Simulation summary

[B2GP-PLYP-D3(BJ)//ωB97X-D3(BJ)] the gas-phase dissociative ionization e⁻ + TeOF → TeO + F⁺ + 2 e⁻ (remark: not checked against measurements): thermodynamic threshold energy at 0 K = 20.93 eV
[r2SCAN-D4//ωB97X-D3(BJ)] dissociative (e,2e) reaction of gas-phase GaH2Br leading to neutral GaHBr and the H⁺ ion (remark: not checked against measurements): thermodynamic threshold energy at 0 K = 16.77 eV
[ωB97M-V//ωB97X-D3(BJ)] gas-phase dissociative electron attachment e⁻ + nBuSH → nPr⁻ + CH2SH, parent molecule: 1-butanethiol (remark: not checked against measurements): thermodynamic threshold energy at 0 K = 3.56 eV
[ωB97M-V//ωB97X-D3(BJ)] gas-phase dissociative ionization e⁻ + SiEt(OMe)3 → Si(OMe)3 + C2H5⁺ + 2 e⁻ (remark: not checked against measurements): thermodynamic threshold energy at 0 K = 12.03 eV